Calculated properties

According to MEAM (force field), Pt<sub>3</sub>Cu (110) (Pmmm, no. 47) (d<sub>slab</sub> = 9.0 Å) has a surface energy of 1.6 J/m².